Simulation summary

compound, theory, remark, bond dissociation energy D_0 [eV]
gas-phase monomerization of [NbCl5]2, PBE0-D3(BJ)//ωB97X-D3(BJ), not checked against measurements, 0.57